We ran r²SCAN on the recoil ejection of GeH2 from the surface of HCl-modified H:Si₀.₅Ge₀.₅(100)-(2×1) (4.9 added HCl/nm², originally one H per dimer atom) (kick along the outward normal to the group GeH2 as a whole, which has 1 Ge-Si and 1 Ge-Ge bonds to the surface and whose Ge lies 3.36 Å below the highest atom, 1.22 nm² cell at 0 K) (remark: Bader's method divides the host's own bonds unreliably) and found that its initial Bader charge of the Ge recoil atom is 0.47 e, its mean Bader charge ⟨q_Ge⟩ of its bonding partners before the recoil is 0.00 e and its mean Bader charge ⟨q_Si⟩ of its bonding partners before the recoil is 0.09 e.